First-principles data

With r²SCAN+rVV10, we obtain for the short-circuited NiSi2(111)/wz-GaN(0001)/NiSi2(111) heterostructure with each electrode terminated by its Si plane (8 cation planes thick, fluorite-type NiSi2 strained to fit the film, abrupt single-domain model, planes counted from the interface that the polarization points away from) (remark: not checked against measurements) an out-of-plane polar cation–anion displacement δz in cation plane 1 of 0.66 Å, an out-of-plane polar cation–anion displacement δz in cation plane 2 of 0.65 Å, an out-of-plane polar cation–anion displacement δz in cation plane 3 of 0.65 Å, an out-of-plane polar cation–anion displacement δz in cation plane 4 of 0.65 Å, an out-of-plane polar cation–anion displacement δz in cation plane 5 of 0.65 Å and an out-of-plane polar cation–anion displacement δz in cation plane 6 of 0.65 Å. Calculations on a shorted capacitor of wurtzite AlN (0001) between Co-ended CoAl(001) electrodes (8 cation planes thick, CsCl-type CoAl strained to fit the film, abrupt single-domain model, planes counted from the interface that the polarization points away from) with r²SCAN+rVV10 (remark: not checked against measurements) yield an out-of-plane polar cation–anion displacement δz in cation plane 1 of 0.54 Å, an out-of-plane polar cation–anion displacement δz in cation plane 2 of 0.58 Å, an out-of-plane polar cation–anion displacement δz in cation plane 3 of 0.58 Å, an out-of-plane polar cation–anion displacement δz in cation plane 4 of 0.58 Å, an out-of-plane polar cation–anion displacement δz in cation plane 5 of 0.58 Å and an out-of-plane polar cation–anion displacement δz in cation plane 6 of 0.58 Å. With r²SCAN+rVV10, we obtain for a shorted capacitor of tetragonal (P4mm) KNbO3 (001) between Ag(001) electrodes (16 cation planes thick, ending in NbO2 below and KO above, fcc Ag strained to fit the film, abrupt single-domain model, polarized toward the top interface, planes counted from the interface that the polarization points away from) (remark: not checked against measurements) an out-of-plane polar cation–anion displacement δz in cation plane 1 of 0.25 Å, an out-of-plane polar cation–anion displacement δz in cation plane 2 of 0.17 Å, an out-of-plane polar cation–anion displacement δz in cation plane 3 of 0.22 Å, an out-of-plane polar cation–anion displacement δz in cation plane 4 of 0.16 Å, an out-of-plane polar cation–anion displacement δz in cation plane 5 of 0.20 Å and an out-of-plane polar cation–anion displacement δz in cation plane 6 of 0.15 Å. Calculations on the MoSi2(110)/wz-AlN(0001)/MoSi2(110) stack in short circuit (8 cation planes thick, tetragonal MoSi2 strained to fit the film, abrupt single-domain model, polarized from bottom to top, with one N moved from the film's outermost layer into the electrode at the top interface, one per 75 Å², neutral cell, planes counted from the interface that the polarization points away from) with r²SCAN+rVV10 (remark: not checked against measurements; an electrode reconstructed) yield an out-of-plane polar cation–anion displacement δz in cation plane 1 of 0.56 Å, an out-of-plane polar cation–anion displacement δz in cation plane 2 of 0.58 Å, an out-of-plane polar cation–anion displacement δz in cation plane 3 of 0.58 Å, an out-of-plane polar cation–anion displacement δz in cation plane 4 of 0.58 Å, an out-of-plane polar cation–anion displacement δz in cation plane 5 of 0.58 Å and an out-of-plane polar cation–anion displacement δz in cation plane 6 of 0.58 Å. With r²SCAN+rVV10, we obtain for a shorted capacitor of wurtzite GaN (0001) between Ti-ended TiN(111) electrodes (8 cation planes thick, rock-salt TiN strained to fit the film, abrupt single-domain model, planes counted from the interface that the polarization points away from) (remark: not checked against measurements; the electrode is strained by up to 6.6%) an out-of-plane polar cation–anion displacement δz in cation plane 1 of 0.64 Å, an out-of-plane polar cation–anion displacement δz in cation plane 2 of 0.65 Å, an out-of-plane polar cation–anion displacement δz in cation plane 3 of 0.65 Å, an out-of-plane polar cation–anion displacement δz in cation plane 4 of 0.65 Å, an out-of-plane polar cation–anion displacement δz in cation plane 5 of 0.65 Å and an out-of-plane polar cation–anion displacement δz in cation plane 6 of 0.65 Å. Calculations on a short-circuited SrIrO3/PbTiO3/SrIrO3 (001) capacitor with a tetragonal P4mm film and SrO-terminated electrodes (17 cation planes thick, ending in TiO2, cubic perovskite SrIrO3 strained to fit the film, abrupt single-domain model, planes counted from the interface that the polarization points away from) with r²SCAN+rVV10 (remark: not checked against measurements) yield an out-of-plane polar cation–anion displacement δz in cation plane 1 of 0.22 Å, an out-of-plane polar cation–anion displacement δz in cation plane 2 of 0.23 Å, an out-of-plane polar cation–anion displacement δz in cation plane 3 of 0.20 Å, an out-of-plane polar cation–anion displacement δz in cation plane 4 of 0.23 Å, an out-of-plane polar cation–anion displacement δz in cation plane 5 of 0.20 Å and an out-of-plane polar cation–anion displacement δz in cation plane 6 of 0.24 Å. With r²SCAN+rVV10, we obtain for the short-circuited TiN(111)/wz-Al0.67Sc0.33N(0001)/TiN(111) heterostructure with each electrode terminated by its Ti plane (8 cation planes thick, ordered alloy with zigzag chains of the rarer cation, at +1% biaxial strain, rock-salt TiN strained to fit the film, abrupt single-domain model, planes counted from the interface that the polarization points away from) (remark: not checked against measurements) an out-of-plane polar cation–anion displacement δz in cation plane 1 of 0.61 Å, an out-of-plane polar cation–anion displacement δz in cation plane 2 of 0.50 Å, an out-of-plane polar cation–anion displacement δz in cation plane 3 of 0.50 Å, an out-of-plane polar cation–anion displacement δz in cation plane 4 of 0.51 Å, an out-of-plane polar cation–anion displacement δz in cation plane 5 of 0.51 Å and an out-of-plane polar cation–anion displacement δz in cation plane 6 of 0.51 Å. With r²SCAN+rVV10, we obtain for a short-circuited SrMoO3(001)/wurtzite AlN(0001)/SrMoO3(001) capacitor with MoO2-terminated electrodes (8 cation planes thick, cubic perovskite SrMoO3 strained to fit the film, single domain, planes counted from the interface that the polarization points away from) (remark: not checked against measurements; an electrode reconstructed; an interface reacted) an out-of-plane polar cation–anion displacement δz in cation plane 1 of 0.78 Å, an out-of-plane polar cation–anion displacement δz in cation plane 2 of 0.56 Å, an out-of-plane polar cation–anion displacement δz in cation plane 3 of 0.56 Å, an out-of-plane polar cation–anion displacement δz in cation plane 4 of 0.57 Å, an out-of-plane polar cation–anion displacement δz in cation plane 5 of 0.57 Å and an out-of-plane polar cation–anion displacement δz in cation plane 6 of 0.57 Å. Calculations on a wurtzite Al0.67Sc0.33N(0001) capacitor with short-circuited Pt(111) electrodes (8 cation monolayers, alloy ordered with zigzag chains of the minor cation, misfit taken up by straining the fcc Pt, atomically abrupt interfaces, no domain walls, numbering starts at the interface with negative polarization charge) with r²SCAN+rVV10 (remark: not checked against measurements) yield an out-of-plane polar cation–anion displacement δz in cation plane 1 of 0.45 Å, an out-of-plane polar cation–anion displacement δz in cation plane 2 of 0.52 Å, an out-of-plane polar cation–anion displacement δz in cation plane 3 of 0.52 Å, an out-of-plane polar cation–anion displacement δz in cation plane 4 of 0.51 Å, an out-of-plane polar cation–anion displacement δz in cation plane 5 of 0.51 Å and an out-of-plane polar cation–anion displacement δz in cation plane 6 of 0.51 Å. With r²SCAN+rVV10, we obtain for a shorted capacitor of wurtzite AlN (0001) between Ni-ended NiAl(001) electrodes (8 cation planes thick, CsCl-type NiAl strained to fit the film, abrupt single-domain model, planes counted from the interface that the polarization points away from) (remark: not checked against measurements; the electrode is strained by up to 6.0%) an out-of-plane polar cation–anion displacement δz in cation plane 1 of 0.55 Å, an out-of-plane polar cation–anion displacement δz in cation plane 2 of 0.58 Å, an out-of-plane polar cation–anion displacement δz in cation plane 3 of 0.58 Å, an out-of-plane polar cation–anion displacement δz in cation plane 4 of 0.58 Å, an out-of-plane polar cation–anion displacement δz in cation plane 5 of 0.58 Å and an out-of-plane polar cation–anion displacement δz in cation plane 6 of 0.58 Å. Calculations on a shorted capacitor of tetragonal (P4mm) BaTiO3 (001) between Pt(001) electrodes (17 cation planes thick, ending in BaO, at -1% biaxial strain, fcc Pt strained to fit the film, abrupt single-domain model, planes counted from the interface that the polarization points away from) with r²SCAN+rVV10 (remark: not checked against measurements) yield an out-of-plane polar cation–anion displacement δz in cation plane 1 of 0.40 Å, an out-of-plane polar cation–anion displacement δz in cation plane 2 of 0.17 Å, an out-of-plane polar cation–anion displacement δz in cation plane 3 of 0.18 Å, an out-of-plane polar cation–anion displacement δz in cation plane 4 of 0.18 Å, an out-of-plane polar cation–anion displacement δz in cation plane 5 of 0.18 Å and an out-of-plane polar cation–anion displacement δz in cation plane 6 of 0.18 Å. Calculations on a shorted capacitor of polar (Pca21) Hf0.5Zr0.5O2 (111) between Ru(0001) electrodes (6 cation planes thick, ordered alloy, hcp Ru strained to fit the film, abrupt single-domain model, polarization counted from cubic fluorite, with Y in place of all the outermost cations and 1/2 O removed for each outermost cation at its top interface, polarized toward the top interface, planes counted from the interface that the polarization points away from) with r²SCAN+rVV10 (remark: not checked against measurements) yield an out-of-plane polar cation–anion displacement δz in cation plane 1 of 0.16 Å, an out-of-plane polar cation–anion displacement δz in cation plane 2 of 0.18 Å, an out-of-plane polar cation–anion displacement δz in cation plane 3 of 0.18 Å, an out-of-plane polar cation–anion displacement δz in cation plane 4 of 0.17 Å and an out-of-plane polar cation–anion displacement δz in cation plane 5 of 0.19 Å.